First-principles data

crystal; space group; system; theory; remark; result
amorphous Al2O3 with 7.2 OH per 100 Å² of surface; -; "reaction [C2H5S]* + MoO2Cl2 → Cl* + [C2H5S]MoO2Cl at a full inhibitor layer of ethanethiol (bound by EtSH + OH* → C2H5S* + H2O; 4.5 per nm²), less one molecule per cell,, 1.11 nm² cell, gas at 10 Pa"; transition-state theory on r2SCAN+rVV10; "not checked against measurements; one patch of a glass that a learned potential made; the slab has a lower form; with estimated vibrations"; "log10 of the forward prefactor in s⁻¹ at 400 °C, with the adsorbed state as the initial state 12.5; log10 of the rate constant from the adsorbed state in s⁻¹ at 400 °C 7.1"
cubic AlRu; Pm-3m, #221; (3 3 -1) surface, unreconstructed, vicinal to (110), second lowest-energy edge termination in PBEsol at midway chemical potentials, whose least coordinated atom is Ru with 7 neighbours, with 0.5 fewer Al atoms per period than the crystal and its terraces would have; PBEsol; not checked against measurements; WF 4.81 eV